When the initial uptake of trichloro(cyclopentadienyl)hafnium after the inhibitor bis(dimethylamino)dimethylsilane (100 Pa; a full layer wherever it stays) on bare W(110) versus amorphous SiO2 with 4.1 OH per nm² (precursor at 10 Pa) is calculated with transition-state theory on r²SCAN+rVV10 (no better than guessing on published processes) (remark: this method missed its lab check on sticking probabilities; first steps on ideal surfaces, not a film's selectivity; one patch of a glass that a learned potential made; the slab has a lower form; this approach missed its lab check on selectivity; uptake on SiO2 may be too high; uptake on W(110) may be too high), the log10 of the uptake rate ratio of W(110) to SiO2 at 250 °C is -4.7 and the log10 of the uptake rate ratio of W(110) to SiO2 at 350 °C is -3.8.